r²SCAN run on HfCuSiAs (112) surface in P4/nmm finished: vacuum work function = 4.5 eV
r²SCAN run on Sc2Fe3Si (0001) surface in P6_3/mmc finished: vacuum work function = 3.4 eV
PBEsol run on Ti3V2Ge3 (0001) surface in P6_3/mcm finished: vacuum work function = 3.9 eV
r²SCAN run on Y2Ga7 (11-2) surface in C2/m finished: vacuum work function = 3.9 eV
r²SCAN run on Ca5Hg3 (102) surface in I4/mcm finished: vacuum work function = 3.0 eV
r²SCAN run on Ca3Hg2 in P4/mbm, (310) surface finished: vacuum work function = 3.1 eV
r²SCAN run on Fe3Co7 (31-2) surface in C2/m finished: vacuum work function = 4.9 eV
r²SCAN run on B2 MnNi in Pm-3m, (211) surface finished: vacuum work function = 4.2 eV
r²SCAN run on Y3TaN4 (201) surface in Cmmm finished: vacuum work function = 1.6 eV
r²SCAN run on Co6InGe in P4/mmm, (112) surface finished: vacuum work function = 4.8 eV
r²SCAN run on YTaN2 (102) surface in Pnma finished: vacuum work function = 2.5 eV
r²SCAN run on GdCuAs2 (112) surface in P4/nmm finished: vacuum work function = 4.2 eV
r²SCAN run on PrNi2Ge2 in I4/mmm, (103) surface, no spin finished: vacuum work function = 4.0 eV
r²SCAN run on YFe4Si2 (121) surface in Pnnm finished: vacuum work function = 4.1 eV
r2SCAN+rVV10 run on Cu6InGe (11-20) surface in P-6m2 finished: vacuum work function = 4.4 eV
r2SCAN+rVV10 run on rock-salt YBi in Fm-3m, (100) surface finished: vacuum work function = 4.0 eV
r2SCAN+rVV10 run on Zr3Ti2CuBi3 (21-30) surface in P6_3/mcm finished: vacuum work function = 4.1 eV
r²SCAN run on SrMg5Sn2 (103) surface in Immm finished: vacuum work function = 3.9 eV
r²SCAN run on CaAuIn in Pnma, (101) surface finished: vacuum work function = 3.0 eV
r²SCAN run on VZn2 (109) surface in I4/mmm finished: vacuum work function = 4.3 eV
r²SCAN run on ZrFe4Si2 (021) surface in Pnnm finished: vacuum work function = 4.1 eV
r²SCAN run on Al2Hf5N3 (01-12) surface in R-3m finished: vacuum work function = 3.5 eV
r²SCAN run on Co2FeGa in Fm-3m, (210) surface finished: vacuum work function = 4.3 eV
r²SCAN run on Zr3Ga5 (112) surface in Cmcm finished: vacuum work function = 4.4 eV